We ran HSE06 on neutral antisite indium on the strontium sublattice (In_Sr) (17-fold site) in Sr3Ag2In9 (No. 12) (supercell of 28 atoms) and found that its density of states within about 0.4 eV of the Fermi level is 0.260 states/eV per atom.
When Cd substituting for Ca in CaMgY2 (P4mm) (1 in 8) is calculated with HSE06, the density of states within about 0.4 eV of the Fermi level is 1.013 states/eV per atom.
When beryllium at the tin position (Be_Sn) in A15 Ta3Sn (1 out of 8) is calculated with r2SCAN, the density of states within about 0.4 eV of the Fermi level is 0.967 states/eV per atom.
When I substituting for S in La3Se2S (P-3m1) (1 in 4) is calculated with PBEsol, the density of states within about 0.4 eV of the Fermi level is 0.589 states/eV per atom.